With LDA, we obtain for Sn$_2$Ge$_5$C (space group No. 35) a cell volume per atom of 21 Å^3/atom.